{"formula": "cubic zirconium niobium oxide (Zr3NbO)", "sg": "Pm-3m", "xc": "r²SCAN", "density [g/cm³]": 7.03, "energy above competing phases [meV/atom]": 96, "cohesive energy [eV/atom]": 6.39, "states at Fermi level [per eV per atom]": 0.54}
{"formula": "cubic hafnium tantalum carbide (HfTaC2)", "sg": "Fd-3m", "observed": "Ta0.5Hf0.5C (alloy, rock salt, Fm-3m): density = 13.6 g/cm³ (X-ray diffraction)", "xc": "r²SCAN", "density [g/cm³]": 13.58, "energy above competing phases [meV/atom]": -14, "cohesive energy [eV/atom]": 8.32, "states at Fermi level [per eV per atom]": 0.27}
{"formula": "cubic scandium zirconium oxide (Sc3ZrO)", "sg": "Pm-3m", "case": "no spin", "xc": "r²SCAN", "density [g/cm³]": 4.35, "cohesive energy [eV/atom]": 5.28, "states at Fermi level [per eV per atom]": 1.309}
{"formula": "orthorhombic LuTc2GeC", "sg": "Cmcm", "xc": "r²SCAN", "density [g/cm³]": 10.01, "energy above competing phases [meV/atom]": 17, "cohesive energy [eV/atom]": 6.10, "states at Fermi level [per eV per atom]": 0.57}
{"formula": "HfAl", "sg": "R-3m", "observed": "HfAl (amorphous): density = 8.34 g/cm³ (mechanically alloyed powder, hot pressed to full density)", "xc": "r²SCAN", "density [g/cm³]": 9.24, "energy above competing phases [meV/atom]": 1, "cohesive energy [eV/atom]": 5.45, "states at Fermi level [per eV per atom]": 0.33}
{"formula": "tetragonal Nb3In intermetallic", "sg": "P4/mmm", "xc": "r²SCAN", "density [g/cm³]": 8.67, "energy above competing phases [meV/atom]": -29, "cohesive energy [eV/atom]": 5.51, "states at Fermi level [per eV per atom]": 0.54}
{"formula": "rhombohedral dysprosium zirconium phosphide (DyZrP2)", "sg": "R-3m", "xc": "r²SCAN", "density [g/cm³]": 6.44, "energy above competing phases [meV/atom]": 11, "states at Fermi level [per eV per atom]": 0.38}
{"formula": "orthorhombic Sc2TiV5Mo4B8C4", "sg": "Cmmm", "xc": "r²SCAN", "density [g/cm³]": 6.18, "cohesive energy [eV/atom]": 6.47, "states at Fermi level [per eV per atom]": 0.456}